Calculations on layered hexagonal Al₀.₈₃Sc₀.₁₇N alloyed with In (12.5% of the cation sublattice), flat layers imposed (no applied stress, one SQS realization with cell contents Al₃₄Sc₈In₆N₄₈) with HSE06 on r²SCAN+rVV10 geometries (remark: not checked against measurements) yield a valence band offset relative to the wurtzite phase (anion-aligned) of 1.08 eV and a CBM relative to wurtzite CBM (aligned at the anions) of 0.23 eV.
With HSE06 on r²SCAN+rVV10 geometries, we obtain for rock-salt Ga₀.₇₅Sc₀.₂₅N doped with 4.17 at.% In (cation basis) (no applied stress, one SQS realization with cell contents Ga₃₄Sc₁₂In₂N₄₈) (remark: not checked against measurements) a valence band offset relative to the wurtzite phase (anion-aligned) of 0.55 eV and a CBM relative to wurtzite CBM (aligned at the anions) of -0.32 eV.
Calculations on zb-Al₀.₆₇Sc₀.₃₃N with 6.25% of the cations replaced by Zn and 2.08% of the N sites left vacant for charge compensation (no applied stress, one SQS realization with cell contents Al₂₉Sc₁₆Zn₃N₄₇) with HSE06 on r²SCAN+rVV10 geometries (remark: not checked against measurements) yield a valence band offset relative to the wurtzite phase (anion-aligned) of -0.02 eV and a CBM relative to wurtzite CBM (aligned at the anions) of -1.01 eV.
With HSE06 on r²SCAN+rVV10 geometries, we obtain for cubic zinc-blende AlN with 12.5% of the cations substituted by Zn and 4.17% by Mo (no applied stress, one SQS realization with cell contents Al₄₀Zn₆Mo₂N₄₈) (remark: not checked against measurements) a valence band offset relative to the wurtzite phase (anion-aligned) of 0.05 eV and a CBM relative to wurtzite CBM (aligned at the anions) of -0.04 eV.
Calculations on layered hexagonal AlN alloyed with La (8.33% of the cation sublattice), flat layers imposed (no applied stress, one SQS realization with cell contents Al₄₄La₄N₄₈) with HSE06 on r²SCAN+rVV10 geometries (remark: not checked against measurements) yield a valence band offset relative to the wurtzite phase (anion-aligned) of 0.66 eV and a CBM relative to wurtzite CBM (aligned at the anions) of 0.05 eV.
With HSE06 on r²SCAN+rVV10 geometries, we obtain for layered hexagonal (held flat) GaN with Gd on 50% of the cation sites (stress-free, one quasi-random Ga24Gd24N48 cell) (remark: not checked against measurements; 4f levels left out) a valence band offset relative to the wurtzite phase (anion-aligned) of 0.55 eV and a CBM relative to wurtzite CBM (aligned at the anions) of -0.17 eV.
With HSE06 on r²SCAN+rVV10 geometries, we obtain for layered hexagonal (held flat) Al0.67Sc0.33N with Be on 2.08% of the cation sites and O on 2.08% of the anion sites (stress-free, one quasi-random Al31Sc16BeN47O cell) (remark: not checked against measurements) a valence band offset relative to the wurtzite phase (anion-aligned) of 1.29 eV and a CBM relative to wurtzite CBM (aligned at the anions) of -0.54 eV.
Calculations on layered hexagonal phase of GaN containing zinc at 8.33% and niobium at 4.17% of the cation sites, constrained to stay flat (no applied stress, one SQS realization with cell contents Ga₄₂Zn₄Nb₂N₄₈) with HSE06 on r²SCAN+rVV10 geometries (remark: not checked against measurements) yield a valence band offset relative to the wurtzite phase (anion-aligned) of 0.37 eV and a CBM relative to wurtzite CBM (aligned at the anions) of -0.02 eV.
Calculations on zinc blende AlN doped with 4.17% Sc on the cation sites (no applied stress, one SQS realization with cell contents Al₄₆Sc₂N₄₈) with HSE06 on r²SCAN+rVV10 geometries (remark: not checked against measurements) yield a valence band offset relative to the wurtzite phase (anion-aligned) of -0.22 eV and a CBM relative to wurtzite CBM (aligned at the anions) of -1.24 eV.
Calculations on zinc blende Al₀.₆₇Sc₀.₃₃N doped with 2.08% In on the cation sites (no applied stress, one SQS realization with cell contents Al₃₁Sc₁₆InN₄₈) with HSE06 on r²SCAN+rVV10 geometries (remark: not checked against measurements) yield a valence band offset relative to the wurtzite phase (anion-aligned) of -0.18 eV and a CBM relative to wurtzite CBM (aligned at the anions) of -0.76 eV.
With HSE06 on r²SCAN+rVV10 geometries, we obtain for cubic zinc-blende ZnO with 8.33% of the cations substituted by Li and 8.33% by Ga (no applied stress, one SQS realization with cell contents Zn₄₀Li₄Ga₄O₄₈) (remark: not checked against measurements) a valence band offset relative to the wurtzite phase (anion-aligned) of -0.13 eV and a CBM relative to wurtzite CBM (aligned at the anions) of -0.07 eV.
With HSE06 on r²SCAN+rVV10 geometries, we obtain for rock salt Al0.83Sc0.17N with Y on 16.7% of the cation sites (stress-free, one quasi-random Al32Sc8Y8N48 cell) (remark: not checked against measurements) a valence band offset relative to the wurtzite phase (anion-aligned) of 0.98 eV and a CBM relative to wurtzite CBM (aligned at the anions) of -0.99 eV.
With HSE06 on r²SCAN+rVV10 geometries, we obtain for cubic zinc-blende AlN with 4.17% of the cations substituted by Zn and 4.17% by Ti (no applied stress, one SQS realization with cell contents Al₄₄Zn₂Ti₂N₄₈) (remark: not checked against measurements) a valence band offset relative to the wurtzite phase (anion-aligned) of 0.65 eV and a CBM relative to wurtzite CBM (aligned at the anions) of -0.50 eV.
Calculations on cubic zinc-blende AlN with 4.17% of the cations substituted by Zn and 2.08% by Ta (no applied stress, one SQS realization with cell contents Al₄₅Zn₂TaN₄₈) with HSE06 on r²SCAN+rVV10 geometries (remark: not checked against measurements) yield a valence band offset relative to the wurtzite phase (anion-aligned) of 0.75 eV and a CBM relative to wurtzite CBM (aligned at the anions) of -0.46 eV.
Calculations on rock-salt AlN doped with 16.7 at.% B (cation basis) (no applied stress, one SQS realization with cell contents Al₄₀B₈N₄₈) with HSE06 on r²SCAN+rVV10 geometries (remark: not checked against measurements) yield a valence band offset relative to the wurtzite phase (anion-aligned) of -0.08 eV and a CBM relative to wurtzite CBM (aligned at the anions) of -0.46 eV.
Calculations on rock salt Al0.75Sc0.25N with O on 6.25% of the anion sites and compensating vacancies on 2.08% of the cation sites (stress-free, one quasi-random Al35Sc12N45O3 cell) with HSE06 on r²SCAN+rVV10 geometries (remark: not checked against measurements) yield a valence band offset relative to the wurtzite phase (anion-aligned) of 0.73 eV and a CBM relative to wurtzite CBM (aligned at the anions) of -0.78 eV.